Simulation summary

amorphous SiO2 with a methylated surface, used as a model of SiOCH, having 2.8 Si-CH3 and 1.4 OH per square nanometer, reaction O-H* + Ru(C6H6)(chd) → O-Ru(C6H6)(chd·H)* (Ru(C6H6)(chd) = (benzene)(1,3-cyclohexadiene)ruthenium) at a full inhibitor layer of bis(dimethylamino)dimethylsilane (bound by SiMe2(NMe2)2 + H* → SiC4H12N* + C2H7N; 0.7 per nm²), 10 Pa gas pressure, 1.45 nm² cell
functional: transition-state theory on ωB97M-V//r2SCAN+rVV10
remark: not checked against measurements; a spectator ligand has slipped on or left its metal; one patch of a glass that a learned potential made; the slab may have a lower form; with estimated vibrations
Arrhenius activation energy for reaction from the adsorbed state (250 °C): 2.39 eV
log10 of the rate constant from the adsorbed state in s⁻¹ at 250 °C: -11.5
log10 of the backward rate constant (s⁻¹) at 250 °C: -4.9
log10 of the reaction probability at 250 °C: -23.1

a-Si3N4 with 4.3 NH2/nm² and 4.3 NH/nm², reaction [CH2O3S]H* + RuO4 → [CH2O3S]ORuO2(OH)* at a full inhibitor layer of methanesulfonic acid (bound by MeSO3H + NH2* → CH3SO3* + NH3; 3.4 per nm²), less one molecule per cell,, 10 Pa gas pressure, 1.16 nm² cell
functional: transition-state theory on optB88-vdW//r2SCAN+rVV10
remark: not checked against measurements; an unconfirmed saddle; its edge-sharing tetrahedra may be unusually reactive; one patch of a glass that a learned potential made; the slab has a lower form; with estimated vibrations
Arrhenius activation energy for reaction from the adsorbed state (250 °C): 1.29 eV
log10 of the rate constant from the adsorbed state in s⁻¹ at 250 °C: -0.9
log10 of the backward rate constant (s⁻¹) at 250 °C: -0.8
log10 of the reaction probability at 250 °C: -9.9

Ru(0001) (clean surface), reaction Hf(NMe2)4 → C8H23HfN4* + H* (by C-H scission; Hf(NMe2)4 = tetrakis(dimethylamido)hafnium) at a full inhibitor layer of aniline (bound by aniline → C6H6N* + ½ H2; 1.9 per nm²), 10 Pa gas pressure, 1.57 nm² cell
functional: transition-state theory on optB88-vdW//r2SCAN+rVV10
remark: not checked against measurements; with estimated vibrations
Arrhenius activation energy for reaction from the adsorbed state (250 °C): 0.49 eV
log10 of the rate constant from the adsorbed state in s⁻¹ at 250 °C: 8.4
log10 of the backward rate constant (s⁻¹) at 250 °C: 8.8
log10 of the reaction probability at 250 °C: -2.9